Hf2PdSi2 in P4/mbm was studied in SevenNet-l3i5 (machine-learned potential), where its formation enthalpy equals -0.88 eV/atom. TaNi2B4 in Immm was studied in r2SCAN, where its formation enthalpy equals -0.45 eV/atom. Within r2SCAN, Hg2CdTe3 in I4/mmm is found to have a formation enthalpy of -0.17 eV/atom. Within r2SCAN, ScSn2TaO6 in Fm-3m is found to have a formation enthalpy of -2.42 eV/atom. Ir3RhCo6 in P3m1 was studied in MACE-MPA-0 (machine-learned potential), where its formation enthalpy equals 0.05 eV/atom. VTe2 in P63mc was studied in MS-PBEl (remark: doubtful: it includes the strain energy of another functional's geometry), where its formation enthalpy equals -0.37 eV/atom. CsFe2Sb2 in I4/mmm was studied in PET-OMat-S (machine-learned potential) (remark: doubtful: it relaxed to a cell whose proportions differ from the given one's by over 8%), where its formation enthalpy equals -0.03 eV/atom. Within r2SCAN, Nb3WPt8 in Immm is found to have a formation enthalpy of -0.62 eV/atom. Ta4CoW5 in P4/mmm was studied in r2SCAN+rVV10, where its formation enthalpy equals 0.00 eV/atom. Within PBEsol, Ag4CaBi2 in C2/m is found to have a formation enthalpy of -0.19 eV/atom. Within PET-OMAD-S (machine-learned potential), Na2TeCl4Br2 in I4/mmm is found to have a formation enthalpy of -1.04 eV/atom. Within TM, hexagonal LiO in P63/mmc (P63/mmc starting geometry) is found to have a formation enthalpy of -1.53 eV/atom. In experiments on it, the formation enthalpy is -632.62 kJ/mol for Li2O2 (hexagonal, 298 K).